{"formula": "Y3PdAg2", "sg": "P4/mmm, no. 123", "case": "at p = 1.5 GPa", "xc": "DFT (r2SCAN)", "ΔV/V_0 [%]": -1.798}
{"formula": "quartz (silicon dioxide)", "sg": "P3_221, no. 154", "case": "at p = 4 GPa", "xc": "DFT (r2SCAN)", "ΔV/V_0 [%]": -7.981}
{"formula": "GaAlBP3", "sg": "P3m1, no. 156", "case": "at p = 4 GPa", "xc": "DFT (r2SCAN)", "ΔV/V_0 [%]": -3.599}
{"formula": "HfZrTiSe6", "sg": "P312", "case": "at 2 GPa", "xc": "r2SCAN+D3(BJ)", "ΔV/V_0 [%]": -5.129}
{"formula": "Ga2AlNAs2", "sg": "I-4m2, no. 119", "case": "at p = 10 GPa", "xc": "DFT (r2SCAN)", "ΔV/V_0 [%]": -8.270}
{"formula": "Sr2Se3", "sg": "I4_1md, no. 109", "case": "at p = 1 GPa", "xc": "hybrid DFT (HSE06)", "ΔV/V_0 [%]": -2.607}
{"formula": "Tl3AsSe3", "sg": "R3m", "case": "at 0.5 GPa", "xc": "hybrid DFT (HSE06)", "ΔV/V_0 [%]": -3.241}
{"formula": "ZrS2", "sg": "R-3m", "case": "at 0.5 GPa", "xc": "r2SCAN+D3(BJ)", "ΔV/V_0 [%]": -1.572}